First-principles data

Pr₂Mn₃Cu₉P₇ (space group P6̄)
functional: r²SCAN
formation energy: -0.57 eV per atom

CaCo₂Si₃ (space group Cmcm)
functional: r²SCAN
volume: 14.2 Å³ per atom